Calculated properties

* PtSnV2Se8 (P3m1, no. 156): r2SCAN density of states within about 0.4 eV of the Fermi level 0.442 states/eV per atom, spin polarisation near the Fermi level 71.54 %, largest spin moment on one atom 1.501 μB
* SrHfRu2Ge2 (Pmn21), +1% uniaxial strain along [010]: PBEsol density of states within about 0.4 eV of the Fermi level 0.602 states/eV per atom
* hexagonal Laves phase TaCr2, P = 5 GPa: vdW-DF-cx density of states within about 0.4 eV of the Fermi level 0.924 states/eV per atom
* Ta2Al3C4 (P63/mmc, no. 194): r2SCAN density of states within about 0.4 eV of the Fermi level 0.130 states/eV per atom
* NbW (R-3m): PBEsol density of states within about 0.4 eV of the Fermi level 0.691 states/eV per atom
* Pd2LiBi (P4/mmm), P4/mmm order with 33% unlike pairs: PBEsol density of states within about 0.4 eV of the Fermi level 0.442 states/eV per atom, energy relative to the Fm-3m order 121.3 meV/atom
* Mn3PtO (P-4m2), -0.8% uniaxial strain along [110]: r2SCAN density of states within about 0.4 eV of the Fermi level 0.378 states/eV per atom, largest spin moment on one atom 4.093 μB, energy relative to the unstrained cell 0.485 meV/atom, uniaxial stress, positive in tension -1.384 GPa
* Ir2Al9 (P21/c, no. 14), -2.4% [001] uniaxial strain: PBE density of states within about 0.4 eV of the Fermi level 0.217 states/eV per atom, energy relative to the unstrained cell 6.113 meV/atom, uniaxial stress, positive in tension -4.978 GPa
* delta-MoN (P63mc, no. 186), +2% [0001] uniaxial strain: WC density of states within about 0.4 eV of the Fermi level 0.433 states/eV per atom
* Mn5Si3 (P63/mcm, no. 193), under biaxial strain of +3% in the (0001) plane: PBE density of states within about 0.4 eV of the Fermi level 1.170 states/eV per atom, energy relative to the unstrained cell 30.02 meV/atom, mean in-plane stress, positive in tension 13.74 GPa
* MnFe2Ni9 (P4/mmm, no. 123): WC density of states within about 0.4 eV of the Fermi level 0.788 states/eV per atom, spin polarisation near the Fermi level -35.22 %, largest spin moment on one atom 3.284 μB
* Co3Ni2Si10 (C2/m, no. 12), sheared by +6.75% between the [100] and [010] axes: LDA density of states within about 0.4 eV of the Fermi level 0.206 states/eV per atom, energy relative to the unstrained cell 10.36 meV/atom, shear stress 4.228 GPa
* Hf3Ta3BC5 (Cm, no. 8), under biaxial strain of +1.6% in the (001) plane: PBEsol density of states within about 0.4 eV of the Fermi level 0.272 states/eV per atom, energy relative to the unstrained cell 10.75 meV/atom, mean in-plane stress, positive in tension 8.919 GPa
* HfZrN2 (Pmma, no. 51): PBE+rVV10L density of states within about 0.4 eV of the Fermi level 0.252 states/eV per atom
* LaOs4As12 (Im-3): LAK density of states within about 0.4 eV of the Fermi level 0.294 states/eV per atom
* OsRh3B8 (Amm2), -2.4% biaxial strain in the (001) plane: PBE density of states within about 0.4 eV of the Fermi level 0.425 states/eV per atom
* Na8IrPtO8 (P4/m, no. 83), +3.6% [110] uniaxial strain: PBEsol (remark: doubtful: a missing or small moment may come from starting with too little spin, or none) density of states within about 0.4 eV of the Fermi level 0.774 states/eV per atom
* Mo2Ta2S7Se (P3m1, no. 156): PBE density of states within about 0.4 eV of the Fermi level 0.331 states/eV per atom
* Nb2CN (Fd-3m, no. 227): r2SCAN density of states within about 0.4 eV of the Fermi level 0.338 states/eV per atom, energy relative to the Imma order -14.37 meV/atom
* PdNi2 (I4/mmm, no. 139), ISPIN = 1: PBEsol (remark: doubtful) density of states within about 0.4 eV of the Fermi level 2.045 states/eV per atom
* HfSTe (P3m1, no. 156): LDA density of states within about 0.4 eV of the Fermi level 0.236 states/eV per atom
* LaIr3 (R-3m), +3% uniaxial strain along [1-100]: PBEsol (remark: doubtful: the cells may differ in a second way, such as a distortion that only some of them made, so their differences needn't come from the stated change) density of states within about 0.4 eV of the Fermi level 0.899 states/eV per atom, energy relative to the unstrained cell 6.318 meV/atom, uniaxial stress, positive in tension 5.151 GPa
* RuCoNi2Si8 (P2/m, no. 10): RPBE density of states within about 0.4 eV of the Fermi level 0.289 states/eV per atom
* TiMo3S8 (P-6m2, no. 187), (0001) in-plane biaxial strain of -3%, no out-of-plane cell relaxation: PBE (remark: doubtful: the average over energy may be far from the value at the Fermi level itself, and can even change the other way) density of states within about 0.4 eV of the Fermi level 0.135 states/eV per atom
* WO2 (Pa-3, no. 205), in the SnO2 lattice: PBEsol density of states within about 0.4 eV of the Fermi level 1.113 states/eV per atom, shear modulus (Hill average) 52.60 GPa, Young's modulus (Hill average) 145.4 GPa, elastic constant C11 283.6 GPa, elastic constant C12 165.9 GPa, elastic constant C44 48.81 GPa
* L10 NiPt (P4/mmm), no spin: PBE (remark: doubtful) density of states within about 0.4 eV of the Fermi level 1.703 states/eV per atom
* CoO (R-3m, no. 166): PBE density of states within about 0.4 eV of the Fermi level 0.993 states/eV per atom, largest spin moment on one atom 2.372 μB [experimental value: CoO (Fm-3m): ordered moment 3.8 μB (for Co, bulk)]
* AsAl3B2N6 (P3m1, no. 156), P = 6 GPa: LDA (remark: doubtful) density of states within about 0.4 eV of the Fermi level 0.207 states/eV per atom
* Ir3Co (Cmmm), +2.25% biaxial strain in the (001) plane: PW91 density of states within about 0.4 eV of the Fermi level 1.226 states/eV per atom, largest spin moment on one atom 1.514 μB
* Ti3VO8 (P-4m2, no. 115): PBE (remark: doubtful) density of states within about 0.4 eV of the Fermi level 0.236 states/eV per atom, spin polarisation near the Fermi level 92.47 %
* Mo5B2Si (I4/mcm, no. 140), P = 2.5 GPa: vdW-DF2 density of states within about 0.4 eV of the Fermi level 0.638 states/eV per atom
* Zr3Si5C4Ge4 (Pm, no. 6): r2SCAN density of states within about 0.4 eV of the Fermi level 0.274 states/eV per atom